| Crystal | Symmetry | System | Method | Remark | ΔEf [eV] |
|---|---|---|---|---|---|
| rhombohedral SrBi2SnO6 | #146 | neutral native oxygen interstitial, 30-atom cell, chemical potentials of the pure elements | GGA-PBEsol | - | 0.61 |
| In3GaTe4 | Pmmm | neutral Te vacancy (site 3 of 3), 32-atom cell, from the pure elements | r²SCAN | doubtful: it includes the strain energy of another functional's geometry | 1.43 |
| tetragonal ZrTi2Pt9 | #123 | neutral vacant platinum site (site 4 of 4), 24-atom cell, chemical potentials of the pure elements | LAK | doubtful: it includes the strain energy of another functional's geometry | 1.34 |
| hexagonal Ti4SiC2S | #187 | neutral vacant sulfur site, 32-atom cell, chemical potentials of the pure elements | GGA-PBEsol | - | 3.71 |